With DFT (r2SCAN), we obtain for CePt2GaSi in P4/nmm a states at Fermi level with spin-orbit coupling of 0.65 per eV per atom.

Calculations on SrNiBN in P4/nmm with DFT (r2SCAN) yield a states at the Fermi level of 0.083 per eV per atom.

Calculations on indium antimonide-IV in Cmcm with r2SCAN+rVV10 yield a permittivity at 633 nm (ε1) of -9.7 and a permittivity at 633 nm (ε2) of 42.

Calculations on NbPd₂Pt₄ in C2/m with DFT (r2SCAN) yield a plasma frequency of 3.56 eV, a rms Fermi velocity of 3.05 ×10⁵ m/s, a resistivity times mean free path of 13.3 ×10⁻¹⁶ Ω m², a lowest plasma frequency of 3.00 eV, a highest plasma frequency of 3.87 eV and a resistivity times mean free path along best axis of 11.7 ×10⁻¹⁶ Ω m².